grain boundary diffusion of Zn along the Σ5 (210)[001] symmetric tilt grain boundary in fcc Cu by RPBE (remark: the same calculation in r2SCAN missed its lab check; may depend on the cell's width) -> migration energy of the Zn–vacancy pair on Cu sites along [001] 0.45 eV, Em of the Zn interstitial/interstitialcy along [12̄0] 0.78 eV